Calculated properties

## calcium magnesium tungstate in P2$_1$/c, $\mathrm{Ca_{Mg}}$, in the growth regime where the defect forms most readily
r2SCAN with HSE06 band edges results
remark: further charges may be stable
E$_{form}$ (E$_F$ at midgap): 0.85 eV

## CuGaLa$_2$Se$_5$ in Cmc2$_1$, $\mathrm{H_{i}}$, in the growth regime where the defect forms most readily
r2SCAN+rVV10 with HSE06 band edges results
E$_{form}$ (E$_F$ at midgap): 1.36 eV

## platinum(IV) fluoride in Fdd2, $\mathrm{Tm_{Pt}}$, in the growth regime where the defect forms most readily
r2SCAN with HSE06 band edges results
remark: further charges may be stable
E$_{form}$ (E$_F$ at midgap): 2.11 eV

## ordered ZnSn$_{0.5}$Si$_{0.5}$P$_2$ in I$\bar{4}$, $\mathrm{Al_{Zn}}$, at (0, 0, 0) on Wyckoff site 2a, growth optimized to form this defect
r2SCAN with HSE06 band edges results
E$_{form}$ (E$_F$ at midgap): 0.23 eV